{"formula": "Li2NiC2O6", "sg": "No. 14", "xc": "r2SCAN meta-GGA", "remark": "the magnetic order is undecided", "net moment [μB/atom]": 0.18}